| compound | space group | case | functional | remark | result |
|---|---|---|---|---|---|
| cubic rocksalt (B1) ZnO with 25% strontium substitution on the cation sublattice | - | unstressed, disorder represented by a single Zn36Sr12O48 quasirandom cell | r²SCAN | the same calculation in r2SCAN+rVV10 missed its lab check | energy referenced to the wurtzite polymorph 161.9 meV per formula unit |
| a-InGaZnO4 | - | O atom (bonded to 2 In and 1 Ga; to 2 In, 1 Ga and 1 Zn without the defect; 3.32 Å from the defect) at interstitial H (charge -1; as a hydroxyl; nearest metals Ga at 2.3 Å, In at 2.4 Å, Ga at 2.4 Å, Ga at 2.6 Å and In at 3.0 Å) | r²SCAN | such values missed their lab check; a learned potential made the glass; metals trap two of the electrons, and in HSE06 such forms are almost never as stable as charge +1; includes a lasting rearrangement of the glass | electric quadrupole coupling constant C_Q of the O-17 nucleus 4.78 MHz; asymmetry parameter η of the electric field gradient tensor 0.57 |
| 2H-WSe2 | P63/mmc | Ti on W's site, 2H polytype, at the measured lattice, charge 0 | r²SCAN | the ground state's spin is unsure | average Bader charge of 6 Se atoms 2.5 Å from the defect center -0.64 e; average Bader charge of 6 W atoms 3.3 Å from the defect center 1.09 e; average Bader charge of 3 Se atoms 4.1 Å from the defect center -0.55 e |
| V_O near the SiO2/Si(001) interface | - | 0.0 Å into the Si from interface 1, total charge 0, reaction: Si-Si + HF → Si-F + H-Si | RPBE | one path at one site in one model; an end point may not be fully relaxed; the path dips below its end; not checked against measurements | final-state energy relative to the isolated neutral site and gas-phase HF 0.52 eV |
| HCl on the Al-terminated CuAl2(001) slab (θ phase, initial Cl adatom density 9.6 per nm²) | - | cell cross-section 1.46 nm^2 | rev-vdW-DF2 | this method missed its lab check on clean surfaces; the surface itself rearranges; the layer has a lower arrangement that the search missed; may include a further rebuilding of the surface | adsorption energy (negative values indicate binding) -0.37 eV |
| the gas-phase ion-pair formation e⁻ + MoF2Cl2 → MoF2Cl⁺ + Cl⁻ + e⁻ | - | - | PBE0-D3(BJ)//ωB97X-D3(BJ) | not checked against measurements | thermochemical onset at 0 K 9.08 eV |
| pristine tungsten (100) surface | - | one impact of a neutral 25 eV He atom, incidence: normal, impact parameters: 0.70 Å (first-layer W) and 1.64 Å (W, 1.5 Å deep), slab temperature: 0 K, depth origin: topmost host atom, positive downward | r2SCAN molecular dynamics | one trajectory, not a mean | increase in potential energy at t = 77.2 fs 0.58 eV |
| silicon | Fd-3m, no. 227 | ordered alloy with tin at a site fraction x = 1/16 on the silicon sublattice, charge-neutral Si15Sn cell with F-43m symmetry, sheared on the (111) plane in the [11-2] direction, remaining stresses relaxed to zero | GGA-PBEsol | - | shear force per unit deformed area at 21% shear strain 5.58 GPa; shear force per unit deformed area at 24.5% shear strain 5.82 GPa; shear force per unit deformed area at 28% shear strain 5.93 GPa; shear force per unit deformed area at 29.8% shear strain 5.85 GPa; shear force per unit deformed area at 31.5% shear strain 5.69 GPa |